DFT results

r2SCAN meta-GGA run on Pt2Si in No. 139, off-center O_Pt (remark: not checked against measurements) finished: formation energy relative to that of O's most stable site (extreme Pt-rich limit, where a native defect costs no energy) = 0.00 eV, formation energy relative to that of O's most stable site (extreme Si-rich limit, where a native defect costs no energy) = 0.00 eV, formation energy relative to that of O's most stable site (chemical potentials midway between their two extremes) = 0.00 eV
r2SCAN meta-GGA run on Mo in No. 229, isolated 0.91 nm thick (111) slab, 10 atomic layers finished: relaxed interlayer spacing (layers 1 and 2 from the top) = 0.711 Å, relaxed interlayer spacing (layers 2 and 3 from the top) = 0.710 Å, relaxed interlayer spacing (layers 3 and 4 from the top) = 1.039 Å
HSE06 on r2SCAN+rVV10 geometries run on isolated slab with 6 metal-atom layers built from bulk P21/c HfO2 in the (100) orientation, with 2 HF taken up on each face per 27 Å² cell (remark: this method missed its lab check; sensitive to the arrangement of H; the k-mesh can miss a band edge) finished: ionisation energy (from the bulk band edge, mean of both faces) = 8.79 eV
HSE06 on r2SCAN geometries run on non-crystalline In-Zn oxide of metal composition In:Zn = 1:3, O atom (bonded to 2 In and 1 Zn; 3.19 Å from the defect) at interstitial H (charge +1; as a hydroxyl; nearest metals Zn at 2.4 Å, Zn at 2.5 Å, Zn at 2.6 Å, In at 2.7 Å and Zn at 2.8 Å) (remark: such values missed their lab check; a learned potential made the glass; includes a lasting rearrangement of the glass; the sign means little, as η is near 1) finished: quadrupole coupling C_Q of ¹⁷O = 4.12 MHz
RPBE on r2SCAN geometries run on Ti5Si3 in No. 193, solute Li atoms, rich limits set by the pure elements or spontaneous vacancies, ignoring other compounds (remark: the same calculation in r2SCAN missed its lab check) finished: equilibrium activation energy of diffusion by Ti vacancies, from its most stable site (Ti-rich) = 5.08 eV, equilibrium activation energy of diffusion by Ti vacancies, from its most stable site (Si-rich) = 3.79 eV
r2SCAN+rVV10 run on tBuOH adsorbed on fluorinated α-Al2O3(0001), with 15.3 bridging F per nm², coverage 0.73 per nm², intact (remark: not checked against measurements) finished: adsorption energy (negative if bound) = -0.35 eV
PBE0-D3(BJ)//ωB97X-D3(BJ) run on reaction GeOF2(g) → GeF2(g) + O(g) (remark: not checked against measurements) finished: bond dissociation energy at 0 K = 2.81 eV
LAK on r2SCAN geometries run on a-InGaZnO4 at a low density of 5.53 g/cm³, O atom (bonded to 2 Ga and 1 Zn; to 1 In, 2 Ga and 1 Zn without the defect; 2.96 Å from the defect) at interstitial H (charge -1; as a hydroxyl; nearest metals Zn at 2.4 Å, Zn at 2.5 Å, Zn at 2.6 Å, In at 3.3 Å and Ga at 3.4 Å) (remark: such values missed their lab check; a learned potential made the glass; it may ionize in a larger cell; metals trap two of the electrons, and in HSE06 such forms are almost never as stable as charge +1; includes a lasting rearrangement of the glass) finished: quadrupole coupling C_Q of ¹⁷O = 5.36 MHz
scalar-relativistic r2SCAN run on single gas-phase pair of neutral Ar and Kr atoms, lowest electronic state found, spin-unrestricted finished: net number of unpaired spins (1.8 Å apart) = 0.00, net number of unpaired spins (2 Å apart) = 0.00, net number of unpaired spins (2.2 Å apart) = 0.00, net number of unpaired spins (2.4 Å apart) = 0.00, net number of unpaired spins (2.6 Å apart) = 0.00, net number of unpaired spins (2.8 Å apart) = 0.00
rev-vdW-DF2 on r2SCAN+rVV10 geometries run on single Cd atom on freestanding monolayer 1H-WSe2 with a V_W defect (remark: the same calculation in r2SCAN+rVV10 missed its lab check) finished: binding energy (at its deepest site, against the free atom, positive if bound) = 1.45 eV, energy relative to an adatom on the pristine sheet (at its deepest site) = -1.29 eV
r2SCAN meta-GGA run on (102) twin interface in C54-phase TiSi2, with a the shortest axis and c the longest (remark: not checked against measurements) finished: grain boundary energy = 1.057 J/m², excess volume per area = 0.13 Å
harmonic transition-state theory on optB88-vdW//rev-vdW-DF2 run on reaction Rh(acac)(cod)* → Rh(cyclo[CH2CH2CHCHCH2CHCHCH])(acac)* + H* on Rh(111) precovered with 3.8 NH per nm², 1.57 nm² cell, acac: acetylacetonate, cod: 1,5-cyclooctadiene (remark: the same calculation in rev-vdW-DF2 missed its lab check on clean surfaces' barriers; any barrier to entering the layer is left out; may be too fast, as any rise to the separated fragments isn't counted) finished: log10 of the reaction probability per collision from the gas (300 °C, if the layer doesn't block it) = 0.0